Computed values

The Hg_In defect (site 3 of 3) in ordered In₀.₇₅Ga₀.₂₅Se (Cm, monoclinic) (on 1 of 12 sublattice sites) was studied in HSE06+D3(BJ), where its calculated maximum gap around the Fermi energy equals 0.982 eV and its calculated HOMO-LUMO energy gap ΔEHL equals 0.000 eV. Within r²SCAN+SOC, the (110) surface plane of TaW₂Mo (Fm-3m, cubic) (4.5 Å slab) is found to have an E_surf of 3.16 J m-2. A neutral Au-on-Ca antisite in Ca2AuCuP2 (P-6m2) (24-atom cell) was studied in HSE06 (remark: doubtful: the average over energy may be far from the value at the Fermi level itself, and can even change the other way), where its average DOS within approximately ±0.4 eV of the Fermi level equals 0.087 states/eV per atom. Within HSE06, TiRh5Zn2 (I4/mmm) is found to have a calculated E_gap of 0.00 eV. The Ge_Ga defect (11-fold site) in Ti₂RhGa₃ (P6₃/mmc, hexagonal) (on 1 of 18 sublattice sites) was studied in HSE06, where its average DOS within approximately ±0.4 eV of the Fermi level equals 0.392 states/eV per atom. A (100) film of LaAg4Al2 (about 10 Å thick (on the ordered crystal's own axes)) was studied in MS-B86bl (remark: doubtful), where its average DOS within approximately ±0.2 eV of the Fermi level equals 0.500 states/eV per atom. The (10-10) surface plane of Hf₂Pd₃In (P-3m1, trigonal) (8.0 Å slab) was studied in PBEsol, where its work function equals 4.20 eV. The Agᵢ (q = 0) defect in RbAgI₂ (I-4m2, tetragonal) (36-atom supercell, referenced to the pure elements) was studied in r²SCAN, where its formation energy equals 2.09 eV. Within HSE06, the (110) surface plane of ordered InP₀.₅Sb₀.₅ (I-42d, tetragonal) (4.4 Å slab) is found to have a calculated E_gap of 2.08 eV. A slab model of the (111) surface of titanium trialuminide (TiAl₃) (~11 Å thick) was studied in BEEF-vdW, where its calculated E_gap equals 0.00 eV. The Si_Ga defect in Nb₁₀Ga₆C (P-31m, trigonal) (on 1 of 12 sublattice sites) was studied in r²SCAN, where its average DOS within approximately ±0.4 eV of the Fermi level equals 0.480 states/eV per atom. Within LDA, Sc₄RhPdGa₂ (R-3m, rhombohedral) is found to have an average DOS within approximately ±0.4 eV of the Fermi level of 0.681 states/eV per atom. Sr₂Sb₂O₂Te₃ (C2/m, monoclinic) was studied in PBEsol (remark: doubtful: the gap is so narrow that the bands may be inverted), where its conduction-band effective mass equals 0.30 m₀. The V_Ga (q = 0) defect (5-fold site) in Ba₂AuGa₃Ge₄ (P-4m2, tetragonal) (40-atom supercell, referenced to the pure elements) was studied in r²SCAN, where its formation energy equals 1.10 eV. The (010) surface plane of zinc metatitanate (ZnTiO₃) (P-1, triclinic) (9.7 Å slab) was studied in TM (remark: doubtful: it includes the strain energy of another functional's geometry), where its E_surf equals 0.65 J m-2. VCo₂Ga₃ (P4/mmm, tetragonal) was studied in LDA (remark: doubtful: it includes the strain energy of another functional's geometry), where its E_f equals -0.30 eV per atom.